Simulation summary

When gaseous Al(allyl)⁺ (doublet, rearranged, cation of: (allyl)aluminium) is calculated with ωB97X-D3(BJ), the shortest Al–C distance is 2.259 Å.
We ran ωB97X-D3(BJ) on gaseous AlMe2(iPr) (name: isopropyldimethylaluminium) and found that its shortest distance from the central aluminum atom to a ligand carbon atom is 1.957 Å, its longest center-to-ligand Al–C distance is 1.966 Å, its minimum C-Al-C angle is 119 deg and its largest ∠C–Al–C is 122 deg.
We ran ωB97X-D3(BJ) on gaseous Al(CH2SiMe3)Cl2⁺ (doublet, rearranged, cation of: dichloro(trimethylsilylmethyl)aluminium) and found that its shortest Al–C distance is 2.155 Å and its shortest Al–Cl distance is 2.057 Å.
When gaseous AlCpCl2 is calculated with PBE0-D3(BJ), the shortest center-to-ligand Al-C bond length is 2.203 Å, the longest Al–C distance, centre to ligand is 2.225 Å, the distance from the Al center to the coordinated Cl atom is 2.119 Å, the central-atom Al partial charge, IAO scheme is 1.11 e and the Bader charge of the central Al atom is 2.42 e.